r2SCAN+D3(BJ) predicts that Se [Pnnm] has a density of 4.269 g/cm³, a mean distance to the nearest neighbour of 2.340 Å, a lattice constant a of 4.712 Å, a lattice constant b of 10.02 Å, a lattice constant c of 15.62 Å and a mean distance from the Se site to its 2 nearest neighbours of 2.343 Å. In experiments on Se (hexagonal, P3121), the density is 4.8 g/cm³ (300 K). r2SCAN predicts that the Rh-Ni-Al compound RhNi$_{3}$Al$_{4}$ [P4/mmm] has a density of 6.603 g/cm³, a mean distance to the nearest neighbour of 2.489 Å, a lattice constant a of 5.789 Å, a lattice constant c of 2.903 Å and a mean distance from the Rh site to its 8 nearest neighbours of 2.551 Å. PBEsol predicts that the Mn-Fe-In compound MnFe$_{3}$In$_{4}$ [P4/mmm] has a density of 8.937 g/cm³ and a mean distance from the In site to its first shell of neighbours of 2.914 Å. r2SCAN+D3(BJ) gives vanadium bromide (VBr$_{3}$) [C2/m] (AFM stacking of FM (001) layers) a density of 4.457 g/cm³ and a mean distance to the nearest neighbour of 2.534 Å. When VBr3 (R-3) is measured, the density is 4.41 g/cm³ (X-ray density). r2SCAN gives AlZnSbO [P4/nmm] a density of 5.821 g/cm³, a mean distance to the nearest neighbour of 2.298 Å, a lattice constant a of 3.572 Å, a lattice constant c of 10.29 Å and a mean distance from the Al site to its 4 nearest neighbours of 1.950 Å. r2SCAN gives ordered InAs$_{0.25}$Sb$_{0.75}$ [I$\bar{4}$2m] a density of 5.578 g/cm³, a mean distance to the nearest neighbour of 2.733 Å, a lattice constant a of 6.448 Å, a lattice constant c of 12.88 Å and a mean distance from the In site to its 4 nearest neighbours of 2.793 Å. r2SCAN gives GeSb$_{3}$ [R$\bar{3}$m] a density of 6.232 g/cm³, a mean distance to the nearest neighbour of 2.734 Å, a lattice constant a of 8.305 Å, a lattice constant c of 11.72 Å and a mean distance from the Ge site to its 6 nearest neighbours of 3.108 Å. rev-vdW-DF2 predicts that SbS [P$\bar{3}$m1] has a density of 5.032 g/cm³, a mean distance to the nearest neighbour of 2.762 Å, a lattice constant a of 3.994 Å, a lattice constant c of 22.05 Å and a mean distance from the S site to its first shell of neighbours of 2.804 Å. PBEsol predicts that ordered Ag$_{2}$HfSe$_{2.5}$S$_{0.5}$ [Pm] has a density of 6.841 g/cm³, a mean distance to the nearest neighbour of 2.545 Å, a lattice constant a of 7.161 Å, a lattice constant b of 3.761 Å, a lattice constant c of 10.96 Å and a β of the conventional cell of 92.21 °. r2SCAN+rVV10 gives zirconium molybdenum selenide (ZrMo$_{4}$Se$_{10}$) [P$\bar{3}$m1] a density of 6.585 g/cm³, a mean distance to the nearest neighbour of 2.573 Å, a lattice constant a of 3.432 Å, a lattice constant c of 31.27 Å and a mean distance from the Mo site to its 6 nearest neighbours of 2.558 Å. PBEsol predicts that WMnFeZn [F-43m] has a density of 12.26 g/cm³, a mean distance to the nearest neighbour of 2.511 Å, a lattice constant a of 5.799 Å and a mean distance from the Zn site to its 8 nearest neighbours of 2.511 Å. PBEsol gives the Ta-Co compound TaCo$_{2}$ [Fd$\bar{3}$m] (+0.75% (001) biaxial strain) a density of 13.43 g/cm³, a mean distance to the nearest neighbour of 2.481 Å, a shortest distance from Co to its first shell of neighbours of 2.350 Å, a longest distance from Co to its first shell of neighbours of 2.366 Å and a strain normal to the (001) plane of -0.665 %. In experiments on unstrained TaCo2 (α, MgZn2 type, P63/mmc), the density is 12.73 g/cm³ (X-ray density, X-ray diffraction). HSE06 gives ordered Mg$_{0.2}$Hg$_{0.4}$Zn$_{0.4}$S [C222$_{1}$] a density of 5.223 g/cm³, a mean distance to the nearest neighbour of 2.427 Å, a lattice constant a of 5.657 Å, a lattice constant b of 28.49 Å, a lattice constant c of 5.654 Å and a mean distance from the S site to its 4 nearest neighbours of 2.458 Å. PBEsol gives gallium gold tin antimonide (Ga$_{5}$Au$_{2}$SnSb) [Imm2] a density of 8.351 g/cm³, a mean distance to the nearest neighbour of 2.688 Å, a lattice constant a of 4.408 Å, a lattice constant b of 13.18 Å, a lattice constant c of 6.728 Å and a mean distance from the Ga site to its first shell of neighbours of 2.967 Å. r2SCAN+rVV10 gives WRe$_{2}$S$_{2}$Se$_{2}$Te$_{2}$ [P3m1] a density of 8.976 g/cm³, a mean distance to the nearest neighbour of 2.536 Å, a lattice constant a of 3.266 Å, a lattice constant c of 41.39 Å and a mean distance from the Re site to its 6 nearest neighbours of 2.613 Å. r2SCAN predicts that radium nickel chloride (RaNiCl$_{6}$) [R$\bar{3}$m] has a density of 4.111 g/cm³, a mean distance to the nearest neighbour of 2.363 Å, a lattice constant a of 9.307 Å, a lattice constant c of 8.035 Å and a mean distance from the Ni site to its 6 nearest neighbours of 2.234 Å. r2SCAN gives ordered Mg$_{0.25}$Hg$_{0.75}$S$_{0.25}$Te$_{0.75}$ [Pmm2] a density of 6.737 g/cm³, a mean distance to the nearest neighbour of 2.692 Å, a lattice constant a of 4.495 Å, a lattice constant b of 9.019 Å, a lattice constant c of 6.329 Å and a mean distance from the Mg site to its 4 nearest neighbours of 2.664 Å. PBEsol predicts that NbNi7 [P-6m2] has a density of 9.382 g/cm³, a mean distance to the nearest neighbour of 2.469 Å, a lattice constant a of 5.032 Å, a lattice constant c of 4.066 Å and a mean distance from the Nb site to its 12 nearest neighbours of 2.522 Å. r2SCAN predicts that hafnium cadmium carbide (Hf$_{3}$CdC) [Cmcm] has a density of 12.10 g/cm³, a mean distance to the nearest neighbour of 2.416 Å, a lattice constant a of 3.337 Å, a lattice constant b of 11.87 Å, a lattice constant c of 9.149 Å and a mean distance from the Cd site to its 8 nearest neighbours of 2.997 Å. r2SCAN predicts that the Ni-Ir-Cu compound NiIr$_{2}$Cu$_{5}$ [Pmmm] has a density of 12.89 g/cm³, a mean distance to the nearest neighbour of 2.573 Å, a lattice constant a of 2.589 Å, a lattice constant b of 5.198 Å, a lattice constant c of 7.287 Å and a mean distance from the Ir site to its 12 nearest neighbours of 2.588 Å. r2SCAN gives Li$_{2}$LaSbTe$_{3}$S [Pm] a density of 4.977 g/cm³, a mean distance to the nearest neighbour of 2.781 Å, a lattice constant a of 7.541 Å, a lattice constant b of 4.298 Å, a lattice constant c of 7.674 Å and a β of the conventional cell of 112.4 °. r2SCAN+D3(BJ) gives CsAs4N3O6 [P6/mmm] a density of 3.951 g/cm³, a mean distance to the nearest neighbour of 1.772 Å, a lattice constant a of 5.247 Å, a lattice constant c of 10.06 Å and a mean distance from the Cs site to its 12 nearest neighbours of 3.253 Å. r2SCAN gives ordered Zr$_{0.5}$Ti$_{0.5}$Hf$_{2}$TaGe$_{2}$ [Pmm2] a density of 11.32 g/cm³, a mean distance to the nearest neighbour of 2.687 Å, a lattice constant a of 3.864 Å, a lattice constant b of 7.665 Å, a lattice constant c of 7.458 Å and a mean distance from the Hf site to its 8 nearest neighbours of 2.776 Å. PBEsol gives the Ti-Co-Pd compound Ti$_{6}$CoPd [Pm$\bar{3}$] a density of 6.290 g/cm³, a mean distance to the nearest neighbour of 2.481 Å, a lattice constant a of 4.925 Å and a mean distance from the Co site to its 12 nearest neighbours of 2.737 Å. PBEsol gives the Rh-Ni-Ag compound RhNi$_{6}$Ag [P4/mmm] a density of 10.06 g/cm³, a mean distance to the nearest neighbour of 2.514 Å, a lattice constant a of 3.593 Å, a lattice constant c of 7.200 Å and a mean distance from the Ag site to its 12 nearest neighbours of 2.568 Å. r2SCAN+D3(BJ) gives Ge$_{3}$S$_{5}$Te [P3m1] a density of 4.479 g/cm³, a mean distance to the nearest neighbour of 2.468 Å, a lattice constant a of 3.427 Å, a lattice constant c of 18.44 Å and a mean distance from the Ge site to its first shell of neighbours of 2.404 Å. rev-vdW-DF2 gives SnV$_{2}$Te$_{3}$Se$_{3}$ [P3m1] a density of 6.258 g/cm³, a mean distance to the nearest neighbour of 2.663 Å, a lattice constant a of 3.645 Å, a lattice constant c of 19.38 Å and a mean distance from the V site to its 6 nearest neighbours of 2.627 Å. r2SCAN gives lanthanum cobalt oxide (La$_{3}$CoO) [Pm$\bar{3}$m] a density of 6.528 g/cm³, a mean distance to the nearest neighbour of 2.708 Å, a lattice constant a of 5.001 Å and a mean distance from the Co site to its 12 nearest neighbours of 3.536 Å. PBEsol gives RbKMg2BiSb [Pmm2] a density of 4.196 g/cm³ and a mean distance to the nearest neighbour of 3.181 Å. r2SCAN gives the Ti-Ir-Ga compound Ti$_{5}$Ir$_{3}$Ga$_{2}$ [P3m1] a density of 10.21 g/cm³, a mean distance to the nearest neighbour of 2.688 Å, a lattice constant a of 2.891 Å, a lattice constant c of 21.47 Å and a mean distance from the Ir site to its 12 nearest neighbours of 2.778 Å. r2SCAN predicts that Bi$_{9}$Se$_{4}$S$_{2}$ [P$\bar{1}$] has a density of 8.001 g/cm³, a mean distance to the nearest neighbour of 2.803 Å, a lattice constant a of 7.155 Å, a lattice constant b of 7.377 Å, a lattice constant c of 10.28 Å and a mean distance from the Bi site to its first shell of neighbours of 2.995 Å. r2SCAN predicts that potassium molybdenum osmium oxide (KMoOsO$_{6}$) [P312] has a density of 5.031 g/cm³ and a lattice constant a of 5.241 Å.